Calculated properties

[HSE06] ScTeS (Cmcm), iodine substituting for tellurium, 1 of 12 replaced: D(E) averaged from about 0.4 eV below to about 0.4 eV above EF = 0.227 states/eV per atom